First-principles data

compound	symmetry	system	theory	theoretical band gap [eV]
K2CuLaCl6	Fm-3m	at p = 6 GPa	PBEsol+D3(BJ)	2.56
TaW2SiGe5	Cm	-	r2SCAN+SOC	0.00
InGa5Sc2N8	P-42m	+2% uniaxial strain along [001], other dimensions held	GGA-PBEsol	1.90
LaSb5O12	R-3m	-	HSEsol	4.40